{"compound": "TaNiB2", "space_group": "C2/m", "system": "(11-2) surface, no spin", "method": "PBEsol", "work function Φ [eV]": 4.95}
{"compound": "Ca3La7Ce3N13", "space_group": "Cm", "method": "HSE06", "calculated band gap Eg [eV]": 1.49}
{"compound": "α-VO(SO4)", "space_group": "P4/n", "method": "r2SCAN+U+rVV10", "bulk modulus B0 [GPa]": 62}
{"compound": "BaAg2GeS4", "space_group": "I222", "experiment": "BaAg2GeS4 (tetragonal, I-42m): band gap = 2.02 eV", "method": "HSE06", "calculated band gap Eg [eV]": 1.67}
{"compound": "Sc4Nb5C4N5", "space_group": "P-3m1", "method": "r2SCAN", "net magnetization [μ_B/atom]": 0.00}
{"compound": "SmWO3N", "space_group": "P-1", "method": "r2SCAN", "formation enthalpy [eV per atom]": -2.54}
{"compound": "Ti10Ta5C12", "space_group": "P31m", "method": "r2SCAN", "calculated density [g/cm3]": 8.29, "decomposition energy ΔEd (compound minus competing phases) [meV per atom]": 18, "atomisation energy per atom [eV per atom]": 7.51, "electronic DOS g(EF) [per eV per atom]": 0.128}
{"compound": "Cr2MoO6", "space_group": "P4_2/mnm", "system": "temperature: 300", "method": "Boltzmann equation in PET-OMat, on a structure that the potential relaxed and DFT didn't", "wave-like tunneling fraction of κL at 300 K from the Boltzmann transport equation with a machine learning potential [%]": 1.55, "4-phonon scattering normalised by total scattering for heat-transporting modes at 300 K (phonon Boltzmann equation, MLFF) [%]": 2.4, "κ-weighted median phonon MFP (MLIP, BTE, 300 K) [nm]": 85.8, "lattice thermal conductivity along the a axis at 300 K from the Boltzmann transport equation with a machine learning interatomic potential [W/(m K)]": 23.97, "lattice thermal conductivity along the b axis at 300 K from the Boltzmann transport equation with a machine-learning potential [W/(m K)]": 23.97, "lattice thermal conductivity along [001] at 300 K obtained by solving the BTE with MLIP force constants [W/(m K)]": 31.20}
{"compound": "ScTiH3", "space_group": "P4/nmm", "system": "start: r²SCAN", "method": "G0W0@r2SCAN", "excited-electron lifetime at 2 eV from one-shot GW [fs]": 3.7, "electron λ_inel (2 eV, G₀W₀) [nm]": 0.9, "G0W0 quasiparticle lifetime of holes 2 eV below the Fermi level [fs]": 1.6, "hole IMFP at 2 eV (G0W0) [nm]": 0.6, "electron λ_inel (5 eV, G₀W₀) [nm]": 0.3}
{"compound": "LiMoN2", "space_group": "P6_3/mmc", "method": "r2SCAN", "mean atomic volume [A^3/atom]": 9.5}
{"compound": "Sb5Te4", "space_group": "P-3m1", "method": "vdW-DF-cx", "net magnetization [μ_B/atom]": 0.00}
{"compound": "Ge2Si", "space_group": "P43212", "method": "r2SCANh", "optical permittivity ε_opt": 20.00, "frequency of the lowest-lying optic mode at the zone centre [cm⁻¹]": 78, "maximum phonon frequency ω_max at Γ (with NAC) [cm⁻¹]": 413}
{"compound": "Zr4O5N2", "space_group": "P1", "system": "(1-11) surface plane", "method": "r2SCAN", "surface energy γ [J/m2]": 1.08}
{"compound": "PtVO4", "space_group": "C2/m", "method": "r2SCAN+U", "calculated density [g/cm3]": 6.81, "decomposition energy ΔEd (compound minus competing phases) [meV per atom]": 69}
{"compound": "Ba2ZrSbO6", "space_group": "R3", "method": "r2SCAN", "calculated EP at the smallest direct gap [eV]": 1.27}
{"compound": "ordered Rb0.5K0.5AlO2", "space_group": "Pbca", "method": "r2SCAN", "bulk modulus B0 [GPa]": 74}
{"compound": "CuHgCdInTe4", "space_group": "I-4", "system": "temperature: 300", "method": "r2SCAN", "c-axis lattice thermal conductivity at 300 K from the Boltzmann transport equation with r2SCAN [W/(m K)]": 1.59}
{"compound": "AlZrO2N", "space_group": "P6_3/mmc", "method": "HSE06", "formation enthalpy [eV per atom]": -2.38}
{"compound": "BaPO3F", "space_group": "Pnma", "system": "element: O, hole: whole", "method": "r2SCAN, with a whole hole", "O K-edge energy at the first inflection point (full core hole) [eV]": 534.3, "position of the lowest-energy peak in the oxygen K-edge X-ray absorption spectrum calculated with a full 1s core hole [eV]": 537.6, "σ_abs at the first O K-edge XAS peak (FCH) [Mb]": 1.564, "O K-edge XANES main peak position with a full core hole [eV]": 537.6}
{"compound": "CrB4O6N", "space_group": "P63/m", "method": "r2SCAN+U", "bulk modulus B0 [GPa]": 160}
{"compound": "LiYVWO6", "space_group": "P2_1", "method": "r2SCAN+U", "calculated minimum direct band gap [eV]": 1.21, "calculated band gap with SOC [eV]": 1.01}
{"compound": "Sc2Os3Al", "space_group": "P6_3/mmc", "method": "LDA", "mean atomic volume [A^3/atom]": 15.9}
{"compound": "hexagonal WC", "system": "wavelength: 633, thickness: 10", "method": "PBEsol", "lowest of the three principal plasma energies [eV]": 3.25, "second-highest principal plasma energy divided by the highest": 1, "optical reflectivity at a wavelength of 633 nm [%]": 44, "plasmonic figure of merit −ε′/ε″ at 633 nm": 0.00, "lightness index L*": 74, "redness (a*)": 0.00}
{"compound": "Cs3BaBi4O12", "space_group": "Im-3m", "method": "r2SCAN+rVV10", "a-axis plasma frequency [eV]": 2.74, "b-axis plasma energy ħω_p [eV]": 2.74, "plasma energy along the c direction [eV]": 2.74, "maximum plasma frequency over all directions [eV]": 2.74}
{"compound": "Sr3Ta6Si4O26", "space_group": "P-62m", "method": "r2SCANh", "formation enthalpy [eV per atom]": -3.23}
{"compound": "Fe2ZnGa4Ge", "space_group": "Pnnm", "system": "temperature: 600, bands: hse06, carriers: holes, doping: 19", "method": "strained cells' levels (r2SCAN, without spin-orbit coupling)", "valence-band deformation potential [eV]": 1.1}
{"compound": "Sr2CuO2F2", "space_group": "I4/mmm", "method": "r2SCAN+U", "shear modulus of elasticity [GPa]": 52, "modulus of elasticity in tension [GPa]": 134}
{"compound": "Ba4P6N12S", "space_group": "I-43m", "method": "r2SCAN+rVV10", "bulk modulus B0 [GPa]": 159}
{"compound": "ordered ZnHf0.5Ti0.5N2", "space_group": "Pc", "method": "r2SCAN", "electronic dielectric permittivity εel (r2SCAN meta-GGA)": 8.73}
{"compound": "Na2SnBrCl3", "space_group": "Imm2", "method": "r2SCAN", "shear modulus of elasticity [GPa]": 9, "modulus of elasticity in tension [GPa]": 23}
{"compound": "PdAlO2", "space_group": "R-3m", "system": "spin-orbit: if heavy", "method": "r2SCAN", "r2SCAN resistivity of a square wire of width 8 nm at 300 K, including any spin-orbit correction [μΩ cm]": 10.8}
{"compound": "ordered Sb2Se0.5S2.5", "space_group": "Pmn2_1", "method": "r2SCAN+rVV10", "bulk modulus B0 [GPa]": 29}